crystal & space group & functional & remark & mixing energy relative to Hf3N4 and Ti3N4 in the Pnma structure [meV/atom] \\
\hline
HfTi11N16 & Pm & HISS+SOC & doubtful: it includes the strain energy of another functional's geometry & 7.585 \\
ordered Hf1.75Ti1.25N4 & Pm & HSE06 hybrid DFT & doubtful: the cell and its end members may not have kept one structure & 31.25 \\